Calculated properties

We ran HISS on oxygen vacancy near the interface of (0001)-oriented Al$_{0.25}$Ga$_{0.75}$N with Al$_{2}$O$_{3}$ (interface 2, Al$_{0.25}$Ga$_{0.75}$N (000$\bar{1}$) (N face)/amorphous Al$_{2}$O$_{3}$, d = 1.1 Å into the Al$_{2}$O$_{3}$) (remark: one site in one model; one charge is only metastable; the glass itself may hold the carrier; the defect moves or rebonds away from this site; the same calculation in HSE06 missed its lab check) and found that its transition level above valence band of Al0.25Ga0.75N (-1/-2) is 4.86 eV.

When the aqueous equilibrium [Ni(CH2N5)(H2O)5]⁺ ⇌ [Ni(CH2N5)(OH)(H2O)4] + H⁺ (ligand, in any protonation state: 5-aminotetrazolate) is calculated with ωB97M-V/SMD//B3LYP-D4 with no outer waters and a literature proton hydration energy (remark: this method missed its lab check; the method's mean absolute error on like measurements is 4.1 log units), the pKa at 25 °C is 10.7 and the standard Gibbs energy of reaction at 25 °C is 60.8 kJ/mol.

When an O atom (bonded to 1 In, 2 Ga and 1 Zn; 2.63 Å from the defect) at an O vacancy (charge 0; the missing O was bonded to 2 In and 1 Ga; nearest metals In at 1.4 Å, Ga at 1.7 Å, In at 2.2 Å, Ga at 3.7 Å and Ga at 3.7 Å) in amorphous InGaZnO4 is calculated with DFT (r2SCAN) (remark: not checked against measurements; a learned potential made the glass; with the core hole its sign may differ), the initial-state O 1s binding-energy shift (relative to its element's mean in the defect-free film) is 0.85 eV and the initial-state O 1s binding-energy shift (relative to the same atom without the defect) is 0.30 eV.

When AlClI2 adsorbed on Al/Ir-terminated IrAl(110) is calculated with rev-vdW-DF2 (remark: this method missed its lab check on binding energies), the harmonic free energy of adsorption at 10 Pa (200 °C) is -1.85 eV, the harmonic free energy of adsorption at 10 Pa (300 °C) is -1.58 eV and the harmonic free energy of adsorption at 10 Pa (400 °C) is -1.31 eV.